First-principles data

1. hydroxylated α-Al2O3(0001), with 15.3 bridging OH per nm², band of the O-H stretch of hydrogen-bonded OH bonded to two Al and Ru (the higher in wavenumber of 2 such; one mode per cell) at the reacting site after the step O-H* + Ru(EtCp)2 → O-Ru(EtCp)* + EtCpH, 1.4 nm² cell: r2SCAN+rVV10 (remark: such values missed their lab check in r2SCAN+rVV10; the product may have lower forms; rough for a hydrogen-bonded group) anharmonic frequency (Morse estimate) 3421 cm-1
2. GaN(10-10) surface with each top-layer Ga capped by one NH2 and each top-layer N by one H, band of the free N-H stretch of hydrogen-bonded NH2 bonded to Ga (one mode per cell) at the reacting site after the step N-H* + HfCl4 → N-HfCl3* + HCl, simulation cell of 1.0 nm²: r2SCAN+rVV10 (remark: the product may have lower forms; rough for a hydrogen-bonded group) anharmonic frequency (Morse estimate) 3348 cm-1
3. amorphous InGaZnO4 with 6.9 OH per nm², band of the O-H stretch of hydrogen-bonded OH bonded to two Zn (one mode per cell) at the reacting site after the step O-H* + Si(OEt)4 → O-Si(OEt)3* + EtOH, 1.2 nm² cell: r2SCAN+rVV10 (remark: such values missed their lab check in r2SCAN+rVV10; one small patch, and a learned potential made the glass; the product may have lower forms; rough for a hydrogen-bonded group) anharmonic frequency (Morse estimate) 3347 cm-1
4. α-cristobalite SiO2(101) with a single-silanol density of 4.9 nm⁻², band of the O-H stretch of weakly hydrogen-bonded OH bonded to Si (the lower in wavenumber of 2 such; one mode per cell) at the reacting site before the step O-HfBr3* + NH3 → O-HfBr2(NH2)* + HBr (earlier: HfBr4 binds at O-H and loses Br as HBr), simulation cell of 1.6 nm²: r2SCAN+rVV10 (remark: such values missed their lab check in r2SCAN+rVV10; rough for a hydrogen-bonded group) anharmonic frequency (Morse estimate) 3408 cm-1
5. La2O3(0001) (hexagonal, hydroxylated, 10.0 OH/nm²), band of the O-H stretch of weakly hydrogen-bonded OH bonded to three La (the higher in wavenumber of 2 such; one mode per cell), simulation cell of 1.2 nm²: r2SCAN+rVV10 (remark: such values missed their lab check in r2SCAN+rVV10; one of several forms of this termination; rough for a hydrogen-bonded group) anharmonic frequency (Morse estimate) 3588 cm-1